* arsenic trisulfide (space group P1̄), free-standing 2D crystal, 1L: PBE+D2 (remark: doubtful: it includes the strain energy of another functional's geometry) enthalpy of formation -0.07 eV per atom
* NaLiNb₂O₆ (space group R3): DFT (PBE) enthalpy of formation -2.52 eV per atom
* Hf₂ZrS₂Se₂Te₂ (space group C2): r2SCAN+D3(BJ) enthalpy of formation -1.47 eV per atom
* Nb2TiMoS8 (space group Pm): DFT (PBE) enthalpy of formation -0.89 eV per atom